Simulation summary

isolated As⁰–Ta⁰ atom pair, lowest state found, classical two-body scattering using the repulsive portion of V(R), COM collision energy; scalar-relativistic CCSD(T) (remark: not checked against measurements); diffusion cross-section Q⁽¹⁾ at E = 100 eV: 4.69 Å²
an isolated pair of neutral Pt and Hg atoms, lowest electronic state found, classical scattering by the repulsive part of the potential, by centre-of-mass energy; scalar-relativistic r²SCAN (remark: not checked against measurements); diffusion cross-section Q⁽¹⁾ at E = 100 eV: 5.95 Å²; diffusion cross-section Q⁽¹⁾ at E = 300 eV: 3.97 Å²; diffusion cross-section Q⁽¹⁾ at E = 1000 eV: 2.34 Å²; diffusion cross-section Q⁽¹⁾ at E = 3000 eV: 1.36 Å²
an isolated pair of neutral Rb and Sb atoms, lowest electronic state found, classical scattering by the repulsive part of the potential, by centre-of-mass energy; scalar-relativistic CCSD(T) (remark: not checked against measurements); diffusion cross-section Q⁽¹⁾ at E = 100 eV: 5.50 Å²; diffusion cross-section Q⁽¹⁾ at E = 300 eV: 3.35 Å²; diffusion cross-section Q⁽¹⁾ at E = 1000 eV: 1.84 Å²; diffusion cross-section Q⁽¹⁾ at E = 3000 eV: 0.963 Å²
isolated Ne⁰–Au⁰ atom pair, lowest state found, classical two-body scattering using the repulsive portion of V(R), COM collision energy; scalar-relativistic PBE0 (remark: not checked against measurements); diffusion cross-section Q⁽¹⁾ at E = 100 eV: 3.54 Å²; diffusion cross-section Q⁽¹⁾ at E = 300 eV: 2.14 Å²; diffusion cross-section Q⁽¹⁾ at E = 1000 eV: 1.11 Å²; diffusion cross-section Q⁽¹⁾ at E = 3000 eV: 0.548 Å²
isolated C⁰–Fe⁰ atom pair, lowest state found, classical two-body scattering using the repulsive portion of V(R), COM collision energy; scalar-relativistic ωB97M-V (remark: not checked against measurements); diffusion cross-section Q⁽¹⁾ at E = 100 eV: 1.77 Å²; diffusion cross-section Q⁽¹⁾ at E = 300 eV: 1.06 Å²; diffusion cross-section Q⁽¹⁾ at E = 1000 eV: 0.491 Å²; diffusion cross-section Q⁽¹⁾ at E = 3000 eV: 0.201 Å²
isolated La⁰–Lu⁰ atom pair, lowest state found, classical two-body scattering using the repulsive portion of V(R), COM collision energy; scalar-relativistic Hartree-Fock (remark: not checked against measurements); diffusion cross-section Q⁽¹⁾ at E = 100 eV: 5.86 Å²; diffusion cross-section Q⁽¹⁾ at E = 300 eV: 3.73 Å²; diffusion cross-section Q⁽¹⁾ at E = 1000 eV: 2.11 Å²; diffusion cross-section Q⁽¹⁾ at E = 3000 eV: 1.19 Å²
an isolated pair of neutral Be and Mg atoms, lowest electronic state found, classical scattering by the repulsive part of the potential, by centre-of-mass energy; scalar-relativistic Hartree-Fock (remark: not checked against measurements); diffusion cross-section Q⁽¹⁾ at E = 100 eV: 1.48 Å²; diffusion cross-section Q⁽¹⁾ at E = 300 eV: 0.705 Å²; diffusion cross-section Q⁽¹⁾ at E = 1000 eV: 0.246 Å²; diffusion cross-section Q⁽¹⁾ at E = 3000 eV: 0.0764 Å²
isolated B⁰–P⁰ atom pair, lowest state found, classical two-body scattering using the repulsive portion of V(R), COM collision energy; scalar-relativistic CCSD(T) (remark: not checked against measurements); diffusion cross-section Q⁽¹⁾ at E = 100 eV: 1.78 Å²; diffusion cross-section Q⁽¹⁾ at E = 300 eV: 0.860 Å²; diffusion cross-section Q⁽¹⁾ at E = 1000 eV: 0.349 Å²
system of two uncharged La atoms in free space, lowest state found, classical two-body scattering using the repulsive portion of V(R), COM collision energy; scalar-relativistic r²SCAN (remark: not checked against measurements); diffusion cross-section Q⁽¹⁾ at E = 100 eV: 6.39 Å²; diffusion cross-section Q⁽¹⁾ at E = 300 eV: 3.98 Å²; diffusion cross-section Q⁽¹⁾ at E = 1000 eV: 2.15 Å²; diffusion cross-section Q⁽¹⁾ at E = 3000 eV: 1.15 Å²
isolated C⁰–O⁰ atom pair, lowest state found, classical two-body scattering using the repulsive portion of V(R), COM collision energy; scalar-relativistic ωB97M-V (remark: not checked against measurements); diffusion cross-section Q⁽¹⁾ at E = 100 eV: 1.10 Å²; diffusion cross-section Q⁽¹⁾ at E = 300 eV: 0.623 Å²; diffusion cross-section Q⁽¹⁾ at E = 1000 eV: 0.230 Å²; diffusion cross-section Q⁽¹⁾ at E = 3000 eV: 0.0758 Å²
an isolated pair of neutral Hf and Au atoms, lowest electronic state found, classical scattering by the repulsive part of the potential, by centre-of-mass energy; scalar-relativistic CCSD(T) (remark: not checked against measurements; less sure, as one determinant describes the pair poorly); diffusion cross-section Q⁽¹⁾ at E = 100 eV: 5.39 Å²; diffusion cross-section Q⁽¹⁾ at E = 300 eV: 3.61 Å²
isolated Be⁰–O⁰ atom pair, lowest state found, classical two-body scattering using the repulsive portion of V(R), COM collision energy; scalar-relativistic CCSD(T) (remark: not checked against measurements); diffusion cross-section Q⁽¹⁾ at E = 100 eV: 1.09 Å²; diffusion cross-section Q⁽¹⁾ at E = 300 eV: 0.461 Å²; diffusion cross-section Q⁽¹⁾ at E = 1000 eV: 0.160 Å²
isolated C⁰–P⁰ atom pair, lowest state found, classical two-body scattering using the repulsive portion of V(R), COM collision energy; scalar-relativistic MP2 (remark: not checked against measurements); diffusion cross-section Q⁽¹⁾ at E = 100 eV: 1.92 Å²; diffusion cross-section Q⁽¹⁾ at E = 300 eV: 0.952 Å²; diffusion cross-section Q⁽¹⁾ at E = 1000 eV: 0.391 Å²; diffusion cross-section Q⁽¹⁾ at E = 3000 eV: 0.145 Å²
isolated Ge⁰–Sb⁰ atom pair, lowest state found, classical two-body scattering using the repulsive portion of V(R), COM collision energy; scalar-relativistic CCSD(T) (remark: not checked against measurements); diffusion cross-section Q⁽¹⁾ at E = 100 eV: 4.60 Å²; diffusion cross-section Q⁽¹⁾ at E = 300 eV: 2.95 Å²
isolated N⁰–Ti⁰ atom pair, lowest state found, classical two-body scattering using the repulsive portion of V(R), COM collision energy; scalar-relativistic ωB97M-V (remark: not checked against measurements); diffusion cross-section Q⁽¹⁾ at E = 100 eV: 1.93 Å²; diffusion cross-section Q⁽¹⁾ at E = 300 eV: 1.15 Å²; diffusion cross-section Q⁽¹⁾ at E = 1000 eV: 0.527 Å²; diffusion cross-section Q⁽¹⁾ at E = 3000 eV: 0.211 Å²
isolated Al⁰–La⁰ atom pair, lowest state found, classical two-body scattering using the repulsive portion of V(R), COM collision energy; scalar-relativistic r²SCAN (remark: not checked against measurements); diffusion cross-section Q⁽¹⁾ at E = 100 eV: 4.49 Å²; diffusion cross-section Q⁽¹⁾ at E = 300 eV: 2.49 Å²; diffusion cross-section Q⁽¹⁾ at E = 1000 eV: 1.23 Å²; diffusion cross-section Q⁽¹⁾ at E = 3000 eV: 0.582 Å²
isolated Mn⁰–Tl⁰ atom pair, lowest state found, classical two-body scattering using the repulsive portion of V(R), COM collision energy; scalar-relativistic r²SCAN (remark: not checked against measurements); diffusion cross-section Q⁽¹⁾ at E = 100 eV: 4.80 Å²; diffusion cross-section Q⁽¹⁾ at E = 300 eV: 2.96 Å²; diffusion cross-section Q⁽¹⁾ at E = 1000 eV: 1.63 Å²; diffusion cross-section Q⁽¹⁾ at E = 3000 eV: 0.898 Å²
an isolated pair of neutral Cr and Nb atoms, lowest electronic state found, classical scattering by the repulsive part of the potential, by centre-of-mass energy; scalar-relativistic r²SCAN (remark: not checked against measurements); diffusion cross-section Q⁽¹⁾ at E = 100 eV: 3.52 Å²; diffusion cross-section Q⁽¹⁾ at E = 300 eV: 2.33 Å²; diffusion cross-section Q⁽¹⁾ at E = 1000 eV: 1.33 Å²; diffusion cross-section Q⁽¹⁾ at E = 3000 eV: 0.683 Å²
an isolated pair of neutral H and Sn atoms, lowest electronic state found, classical scattering by the repulsive part of the potential, by centre-of-mass energy; scalar-relativistic MP2 (remark: not checked against measurements); diffusion cross-section Q⁽¹⁾ at E = 100 eV: 1.14 Å²; diffusion cross-section Q⁽¹⁾ at E = 300 eV: 0.538 Å²; diffusion cross-section Q⁽¹⁾ at E = 1000 eV: 0.200 Å²; diffusion cross-section Q⁽¹⁾ at E = 3000 eV: 0.0640 Å²
isolated C⁰–Re⁰ atom pair, lowest state found, classical two-body scattering using the repulsive portion of V(R), COM collision energy; scalar-relativistic PBE0 (remark: not checked against measurements); diffusion cross-section Q⁽¹⁾ at E = 100 eV: 2.58 Å²; diffusion cross-section Q⁽¹⁾ at E = 300 eV: 1.58 Å²; diffusion cross-section Q⁽¹⁾ at E = 1000 eV: 0.794 Å²; diffusion cross-section Q⁽¹⁾ at E = 3000 eV: 0.372 Å²
system of two uncharged Ni atoms in free space, lowest state found, classical two-body scattering using the repulsive portion of V(R), COM collision energy; scalar-relativistic r²SCAN (remark: not checked against measurements); diffusion cross-section Q⁽¹⁾ at E = 100 eV: 3.23 Å²; diffusion cross-section Q⁽¹⁾ at E = 300 eV: 2.03 Å²; diffusion cross-section Q⁽¹⁾ at E = 1000 eV: 1.08 Å²; diffusion cross-section Q⁽¹⁾ at E = 3000 eV: 0.572 Å²
isolated Rh⁰–Au⁰ atom pair, lowest state found, classical two-body scattering using the repulsive portion of V(R), COM collision energy; scalar-relativistic Hartree-Fock (remark: not checked against measurements); diffusion cross-section Q⁽¹⁾ at E = 100 eV: 5.40 Å²; diffusion cross-section Q⁽¹⁾ at E = 300 eV: 3.50 Å²; diffusion cross-section Q⁽¹⁾ at E = 1000 eV: 2.06 Å²; diffusion cross-section Q⁽¹⁾ at E = 3000 eV: 1.17 Å²
isolated S⁰–Ru⁰ atom pair, lowest state found, classical two-body scattering using the repulsive portion of V(R), COM collision energy; scalar-relativistic ωB97M-V (remark: not checked against measurements); diffusion cross-section Q⁽¹⁾ at E = 100 eV: 3.64 Å²; diffusion cross-section Q⁽¹⁾ at E = 300 eV: 2.32 Å²; diffusion cross-section Q⁽¹⁾ at E = 1000 eV: 1.20 Å²; diffusion cross-section Q⁽¹⁾ at E = 3000 eV: 0.581 Å²
isolated F⁰–Zn⁰ atom pair, lowest state found, classical two-body scattering using the repulsive portion of V(R), COM collision energy; scalar-relativistic LDA (remark: not checked against measurements); diffusion cross-section Q⁽¹⁾ at E = 100 eV: 2.40 Å²; diffusion cross-section Q⁽¹⁾ at E = 300 eV: 1.38 Å²; diffusion cross-section Q⁽¹⁾ at E = 1000 eV: 0.662 Å²; diffusion cross-section Q⁽¹⁾ at E = 3000 eV: 0.305 Å²
an isolated pair of neutral Zr and Ag atoms, lowest electronic state found, classical scattering by the repulsive part of the potential, by centre-of-mass energy; scalar-relativistic LDA (remark: not checked against measurements); diffusion cross-section Q⁽¹⁾ at E = 100 eV: 4.74 Å²; diffusion cross-section Q⁽¹⁾ at E = 300 eV: 3.08 Å²; diffusion cross-section Q⁽¹⁾ at E = 1000 eV: 1.78 Å²; diffusion cross-section Q⁽¹⁾ at E = 3000 eV: 0.953 Å²
isolated V⁰–Ir⁰ atom pair, lowest state found, classical two-body scattering using the repulsive portion of V(R), COM collision energy; scalar-relativistic r²SCAN (remark: not checked against measurements); diffusion cross-section Q⁽¹⁾ at E = 100 eV: 3.96 Å²; diffusion cross-section Q⁽¹⁾ at E = 300 eV: 2.64 Å²; diffusion cross-section Q⁽¹⁾ at E = 1000 eV: 1.54 Å²; diffusion cross-section Q⁽¹⁾ at E = 3000 eV: 0.839 Å²
isolated Al⁰–Re⁰ atom pair, lowest state found, classical two-body scattering using the repulsive portion of V(R), COM collision energy; scalar-relativistic r²SCAN (remark: not checked against measurements); diffusion cross-section Q⁽¹⁾ at E = 100 eV: 3.89 Å²; diffusion cross-section Q⁽¹⁾ at E = 300 eV: 2.36 Å²; diffusion cross-section Q⁽¹⁾ at E = 1000 eV: 1.22 Å²; diffusion cross-section Q⁽¹⁾ at E = 3000 eV: 0.616 Å²
isolated Ge⁰–Rh⁰ atom pair, lowest state found, classical two-body scattering using the repulsive portion of V(R), COM collision energy; scalar-relativistic LDA (remark: not checked against measurements); diffusion cross-section Q⁽¹⁾ at E = 100 eV: 4.24 Å²; diffusion cross-section Q⁽¹⁾ at E = 300 eV: 2.76 Å²; diffusion cross-section Q⁽¹⁾ at E = 1000 eV: 1.50 Å²; diffusion cross-section Q⁽¹⁾ at E = 3000 eV: 0.808 Å²
isolated Li⁰–Cr⁰ atom pair, lowest state found, classical two-body scattering using the repulsive portion of V(R), COM collision energy; scalar-relativistic r²SCAN (remark: not checked against measurements); diffusion cross-section Q⁽¹⁾ at E = 100 eV: 1.54 Å²; diffusion cross-section Q⁽¹⁾ at E = 300 eV: 0.742 Å²; diffusion cross-section Q⁽¹⁾ at E = 1000 eV: 0.297 Å²; diffusion cross-section Q⁽¹⁾ at E = 3000 eV: 0.109 Å²
isolated Sr⁰–Ru⁰ atom pair, lowest state found, classical two-body scattering using the repulsive portion of V(R), COM collision energy; scalar-relativistic ωB97M-V (remark: not checked against measurements); diffusion cross-section Q⁽¹⁾ at E = 100 eV: 4.54 Å²; diffusion cross-section Q⁽¹⁾ at E = 300 eV: 3.00 Å²; diffusion cross-section Q⁽¹⁾ at E = 1000 eV: 1.70 Å²; diffusion cross-section Q⁽¹⁾ at E = 3000 eV: 0.888 Å²
an isolated pair of neutral P and Co atoms, lowest electronic state found, classical scattering by the repulsive part of the potential, by centre-of-mass energy; scalar-relativistic ωB97M-V (remark: not checked against measurements); diffusion cross-section Q⁽¹⁾ at E = 100 eV: 2.83 Å²; diffusion cross-section Q⁽¹⁾ at E = 300 eV: 1.75 Å²; diffusion cross-section Q⁽¹⁾ at E = 1000 eV: 0.882 Å²; diffusion cross-section Q⁽¹⁾ at E = 3000 eV: 0.410 Å²
isolated N⁰–O⁰ atom pair, lowest state found, classical two-body scattering using the repulsive portion of V(R), COM collision energy; scalar-relativistic CCSD(T) (remark: not checked against measurements); diffusion cross-section Q⁽¹⁾ at E = 100 eV: 1.14 Å²; diffusion cross-section Q⁽¹⁾ at E = 300 eV: 0.658 Å²; diffusion cross-section Q⁽¹⁾ at E = 1000 eV: 0.264 Å²; diffusion cross-section Q⁽¹⁾ at E = 3000 eV: 0.0884 Å²